Calculated properties

Crystal	Symmetry	Case	Method	Remark	Result
CH3C(CH2)CCH adsorbed on Ru/Si-terminated CsCl-type RuSi(110)	-	-	rev-vdW-DF2	-	zero-point energy change on adsorption (ΔZPE) 0.08 eV; net charge of the adsorbed species by Bader analysis -1.56 e; work-function difference between the surface with and without the adsorbate, one adsorbate per 0.97 nm² -0.76 eV; highest adsorbate normal-mode frequency (harmonic approximation) 3088 cm⁻¹
I in place of one Si atom 0.5 Å below the Si-terminated tetragonal WSi2(112) surface	-	I relaxes off the site	r²SCAN+rVV10 on rescaled rev-vdW-DF2 geometries	the same calculation in rev-vdW-DF2 missed its lab check on pure metals	E_sub (I from HI(g) − ½H2(g), Si to Si(s)) -0.72 eV; energy change on moving the impurity to this site from an equivalent site 4.4 Å below the surface -5.29 eV
gaseous Mo(NCMe)2⁻	-	quartet, anion of: bis(acetonitrile)molybdenum	ωB97M-V//ωB97X-D3(BJ)	spin-contaminated	ΔE_elec(sextet − quartet) 0.33 eV
gaseous Ir(allyl)(CO)	-	name: (allyl)(carbonyl)iridium	ωB97M-V//ωB97X-D3(BJ)	-	C 2p character of the excess-electron orbital in the relaxed anion 38 %; Ir 6s character of the excess-electron orbital in the relaxed anion 24 %; Ir 5d character of the excess-electron orbital in the relaxed anion 22 %; O 2p character of the excess-electron orbital in the relaxed anion 5 %; residual weight of the relaxed anion's extra-electron orbital after projecting out the occupied free-atom shells 11 %; root-mean-square radius of the excess electron's orbital at the optimized anion geometry 2.1 Å
AlN(0001), with NH2 on three in four of the top Al atoms and NH3 on the rest	-	reaction N-H* + Ru(C6H6)(chd) → N-Ru(chd)(C6H6·H)* (Ru(C6H6)(chd) = (benzene)(1,3-cyclohexadiene)ruthenium), 1.00 nm² cell, gas at 10 Pa	transition-state theory on rev-vdW-DF2//r²SCAN+rVV10	this method missed its lab check on sticking probabilities; a higher saddle may lie on the way; a lower path may exist; the polar slab has an unscreened field; the product can fall back, so it assumes a further step that takes 1 s; with estimated vibrations	log10 of the net rate per site in s⁻¹ at 150 °C, ignoring competing reactions -40.9; log10 of the net rate per site in s⁻¹ at 250 °C, ignoring competing reactions -36.0; log10 of the net rate per site in s⁻¹ at 350 °C, ignoring competing reactions -32.6; log10 of the net rate per site in s⁻¹ at 450 °C, ignoring competing reactions -30.2
diamond cubic Si	-	defect pair of an interstitial iron atom and an interstitial hydrogen atom, charge 0, spin 3/2, about Cs symmetry, nucleus: Fe with 9 Si at 2.39 to 2.88 Å, part of the defect and with the most spin	DD-PBE0 on HSE06 geometries	-	Voronoi spin population of the atom 2.507 electrons
HfO2:Ta,N (P21/c monoclinic) with 3.12% cation-site Ta and 1.56% anion-site N	-	fully relaxed Hf31TaO63N supercell, one special quasi-random structure	HSE06 on r²SCAN+rVV10 geometries	not checked against measurements	ΔE_HOMO relative to the polar Pca2_1 phase, aligned at the anions -0.11 eV; conduction band minimum relative to that of the polar Pca21 phase (aligned at the anions) -0.08 eV
wurtzite-type Al0.67Sc0.33N(0001) capacitor with Ti-terminated TiN(111) electrodes at zero bias	-	8 cation planes thick, ordered alloy with zigzag chains of the rarer cation, at -2% biaxial strain, rock-salt TiN strained to fit the film, abrupt single-domain model, planes counted from the interface that the polarization points away from	r²SCAN+rVV10	not checked against measurements; the electrode is strained by up to 7.5%	average Bader charge of the cations in cation plane 1 2.16 e; average Bader charge of the cations in cation plane 2 2.23 e; average Bader charge of the cations in cation plane 3 2.23 e; average Bader charge of the cations in cation plane 4 2.22 e; average Bader charge of the cations in cation plane 5 2.22 e; average Bader charge of the cations in cation plane 6 2.22 e
addition reaction MoO2Cl2 + HCl → MoO(OH)Cl3 in the gas phase	-	-	CCSD(T)//ωB97X-D3(BJ)	not checked against measurements; part of the path wasn't followed, so the barrier may be higher; its basis overbinds saddles with such heavy atoms, so the barrier is probably too low	activation enthalpy at 298 K relative to the separated reactants on the singlet surface 69.4 kJ/mol
amorphous InGaZnO4	-	O atom (bonded to 1 In and 3 Zn; 2.74 Å from the defect) at interstitial H (charge -1; as a hydroxyl; nearest metals Zn at 2.4 Å, Zn at 2.4 Å, Zn at 2.5 Å, In at 2.7 Å and Ga at 2.8 Å)	r2SCAN	not checked against measurements; a learned potential made the glass; metals trap two of the electrons, and in HSE06 such forms are almost never as stable as charge +1; includes a lasting rearrangement of the glass; without the cell's charged background, about 0.2 eV higher per unit of positive charge; with the core hole its sign may differ	O 1s binding energy shift in the initial-state approximation, relative to the O mean in the pristine film 0.10 eV; initial-state ΔBE(O 1s) vs. the same atom without the defect 0.42 eV
TaN	Fm-3m	randomly distributed substitutional Cl on N sites, 5.8 defects per 100 lattice sites, i.e. 12% of the N sublattice	PBEsol	the perfect host distorts too; the lattice partly rebuilt itself on relaxing; a cell changed shape, which a film might not allow	typical dNN(Cl–Cl) 2.95 Å; typical shortest Cl–N distance for each Cl atom 2.80 Å; typical shortest Cl–Ta distance for each Cl atom 2.47 Å; typical dNN(N–N) 2.86 Å; typical shortest N–Ta distance for each N atom 2.13 Å; typical dNN(Ta–Ta) 2.79 Å
graphene-supported Fe_6 cluster	-	no reaction with the surface	rev-vdW-DF2	the same calculation in r2SCAN+rVV10 missed its lab check	energy of the heaped or upright form less the flat-lying form -2.08 eV
gas-phase reaction ZnCl(OEt) → ZnCl(OH) + C2H4	-	-	ωB97M(2)//PBE0-D3(BJ)	not checked against measurements	reaction enthalpy at 298 K 51.6 kJ/mol
AlClI* → AlI* + Cl* step on the Al-terminated γ-TiAl(110) slab	-	-	harmonic transition-state theory on rev-vdW-DF2	this method missed its lab check on barriers	log10 kf(200 °C) in s⁻¹ 8.9; log10 kf(300 °C) in s⁻¹ 9.6; log10 kf(400 °C) in s⁻¹ 10.0; log₁₀(k_−1/s⁻¹), reverse step, per site with θ = 1 for each reacting adsorbate, T = 300 °C 11.7
wurtzite-structure ZnO with 2.08% cation-site occupancy by hafnium and 2.08% charge-compensating metal-site vacancies	-	fully relaxed Zn46HfO48 supercell, one special quasi-random structure	r²SCAN+rVV10	the same calculation in HSE06 missed its lab check	computed band gap (counting any defect levels) 1.0 eV
monoclinic (P21/c) ZrO2 with Sn on 3.12% of the cation sites	-	stress-free, one quasi-random Zr31SnO64 cell	r²SCAN+rVV10	-	monoclinic β angle 99.1 deg; volume per cation site 35.02 Å³
pristine TiN (100) facet	-	O atom (bonded to S, and to Ti of the surface) of intact adsorbed MeSO3H, adsorption density 0.86 nm⁻²	PBEsol ΔSCF on r²SCAN+rVV10 geometries	its lab check passed, but had no case like this; at best metastable, as a reacted form is lower	O 1s core-level binding energy relative to EF (calibrated against one experimental peak) 534.00 eV
a-In–Ga–Zn–O with cation ratio In:Ga:Zn = 5:1:3	-	In atom (bonded to 4 O; to 6 O without the defect; 2.77 Å from the defect) at an O vacancy (charge +2; the missing O was bonded to 3 In and 1 Zn; nearest metals Zn at 2.1 Å, In at 2.5 Å, In at 2.8 Å, In at 2.9 Å and Zn at 3.2 Å)	LAK on r²SCAN geometries	such values missed their lab check, which had only other elements; a learned potential made the glass; includes a lasting rearrangement of the glass	¹¹⁵In quadrupolar coupling constant C_Q -288 MHz
ZnCl* → Zn* + Cl* on W(110)	-	-	rev-vdW-DF2	the saddle is mainly another motion than the bond's breaking	zinc-chlorine distance in the activated complex (bond being broken) 2.44 Å; magnitude of the imaginary frequency at the transition state in the rigid-slab approximation 36 cm⁻¹; q_Bader(ads) at the TS -0.42 e; ΔZPE‡ (forward) 0.00 eV
Mo(110), with half a layer of O in threefold hollows (2×1), after adsorbing 3.6 Cl per nm²	-	reaction HCl(g) → Cl(surface) + 1/2 H2(g), 1.12 nm² cell	RPBE//r²SCAN+rVV10	r2SCAN+rVV10 missed its lab check; a rebuilt layer, which a real surface needn't reach	average reaction energy from zero to this coverage -0.99 eV
hydrogenated amorphous silicon carbonitride (SiCN:H) with 39% H (modelled as Si36N22C28H54)	-	reaction Si-N + H2S → Si-SH + H-N of one molecule with one Si-N bond, at one 1.75 Å bond picked as typical, with the attacked Si bonded to 1 N and 3 C, and the leaving N to 3 Si at angles of 119° and 143° to the bond	r²SCAN+rVV10	this method missed its lab check on reaction energies; the glass is a bond-switching model	Gibbs free energy of reaction at 25 °C with each gas at 1 bar 0.84 eV; Gibbs free energy of reaction at 400 °C with each gas at 1 bar 1.43 eV; Gibbs free energy of reaction at 900 °C with each gas at 1 bar 2.16 eV
gaseous 2,4-dimethyl-1,3-pentadiene (Hdmpd)	-	C atom (bonded to 3 H and C; the lower in binding energy of 2 such; one of 2 alike), free molecule	RPBE ΔSCF on r²SCAN+rVV10 geometries	-	C 1s core ionization energy (vacuum-level reference, calibrated using one measured peak) 290.39 eV; shift in C 1s core ionisation energy relative to carbon attached to 4 H in CH4 gas -0.45 eV
a-HfO2 (6.7 OH/nm²)	-	surface Hf atom (bonded to 6 O, and to O of the adsorbate; 3.3 Å below the adsorbate-free surface's top heavy atom) beside intact adsorbed EtOH, adsorption density 0.84 nm⁻²	r²SCAN+rVV10	one small patch, and a learned potential made the glass	smallest bonded Hf–O distance 2.00 Å; maximum Hf–O bond length 2.25 Å; length of the Hf-O bond to the adsorbed species 2.40 Å
the reaction SiICH3* → SiCH3* + I* on Si-terminated NbSi2(10-12)	-	-	harmonic transition-state theory on optB88-vdW//rev-vdW-DF2	the same calculation in rev-vdW-DF2 missed its lab check on barriers	log10 kf(200 °C) in s⁻¹ 12.6; log10 kf(300 °C) in s⁻¹ 12.6; log10 kf(400 °C) in s⁻¹ 12.7; log₁₀(k_−1/s⁻¹), reverse step, per site with θ = 1 for each reacting adsorbate, T = 300 °C 4.6
monoclinic Ga2O3	-	tellurium replacing oxygen, on O bonded to 3 Ga at 1.91 Å on average, magnetization 0 μB per cell at charge +6 and 1 μB per cell at charge +5, not the lowest-energy form at charge +6	HISS	it has rearranged away from the named sites; the same atoms are lower as another defect; one charge is never the lowest (negative U); an unsure charge correction	mass-weighted structural difference ΔQ = (Σ mi ΔR_i²)^½ between charge states +6 and +5 4.04 amu^½ Å; ΔR_max between charge states +6 and +5 0.50 Å
SiCl4 adsorbed on α-cristobalite SiO2(101) with 4.9 NH2 per nm²	-	coverage 0.61 per nm², intact	r²SCAN+rVV10	the surface is metastable, as it has a lower form	net charge of the adsorbed species by Bader partitioning -0.07 e; VL shift upon adsorption 1.38 eV
pair of neutral S and Kr atoms in vacuum	-	lowest state identified, spin-unrestricted SCF	scalar-relativistic r²SCAN	-	spin-squared expectation value ⟨S²⟩ at 0.5 Å 6.00; spin-squared expectation value ⟨S²⟩ at 0.6 Å 6.01; spin-squared expectation value ⟨S²⟩ at 0.7 Å 6.01; spin-squared expectation value ⟨S²⟩ at 0.8 Å 6.01; spin-squared expectation value ⟨S²⟩ at 0.9 Å 0.00; spin-squared expectation value ⟨S²⟩ at 1 Å 0.00
F-adsorbed NiAl(110) (θ = 26.0 F/nm², initially adsorbate-free surface)	-	in-plane supercell area: 0.92 nm2	r²SCAN+rVV10	a rebuilt layer, which a real surface needn't reach	average Bader charge on added F atoms coordinated to 2 Al -0.90 e; mean length of the F-Al bonds formed by added F with Al coordination number 2 1.803 Å
bare Ru(0001)	-	tetraisopropoxohafnium adsorbed on a full inhibitor layer of aniline (bound by aniline → C6H6N* + ½ H2; 1.9 per nm²), 1.57 nm² cell	rev-vdW-DF2//r²SCAN+rVV10	not checked against measurements	molecular adsorption energy (negative if bound) -1.60 eV
amorphous In-Ga-Zn oxide (In:Ga:Zn = 3:1:1)	-	Zn atom (neighbours O at 1.96, 1.99, 2.01 and 2.38 Å; H at 1.66 Å; nearest metal Ga at 2.94 Å; 1.66 Å from the defect) at an O vacancy holding one H (charge -1; as H on metal; the missing O was bonded to 2 In and 2 Zn; nearest metals Zn at 2.0 Å, In at 2.3 Å, In at 2.4 Å, Ga at 2.5 Å and Zn at 2.6 Å)	HSE06 ΔSCF on r²SCAN geometries	not checked against measurements; a learned potential made the glass; it may ionize in a larger cell; metals trap two of the electrons, and in HSE06 such forms are almost never as stable as charge +1; without the cell's charged background, about 0.2 eV higher per unit of positive charge	Zn 2p BE shift vs. mean Zn BE of the defect-free film -0.08 eV
free-standing (-111) slab of monoclinic (P21/c) ZrO2 with 6 cation layers	-	bare, doped with 1 Ge for Zr per 44 Å² cell, dopants in the second cation layer	PBEsol on r²SCAN+rVV10 geometries	not checked against measurements	solution energy (rutile GeO2 consumed, monoclinic ZrO2 formed) 0.971 eV per Ge; vacuum-level offset of the doped film minus that of the undoped film (dopant-side face relative to the opposite face) -0.07 eV
H interstitial near SiO2 on polar-face 4H-SiC	-	7.0 Å into the 4H-SiC from interface 2, the C face, (000-1), of 4H-SiC against SiO2, bonded to 1 C + 1 Si at charge +1, bonded to 4 Si at charge -1	TASK	one site in one model; the same calculation in HSE06 missed its lab check	effective correlation energy U for defect charge q = 0 -1.58 eV